DD-r²SCANH with spin-orbit coupling gives orthorhombic Na₂SrSnSe₄ (space group Fmm2) a calculated band gap of 3.00 eV.
r2SCAN meta-GGA predicts that trigonal Na₃ZrN₂ (space group P3̄m1) has a calculated band gap of 0.00 eV.
G0W0 with spin-orbit coupling gives triclinic CsSbAsF₇ (space group P1) a calculated band gap of 7.92 eV.
GW (G₀W₀@r²SCAN) predicts that monoclinic Hg₂SnCl₆ (space group C2/m) (start: r²SCAN) has a calculated band gap of 3.28 eV.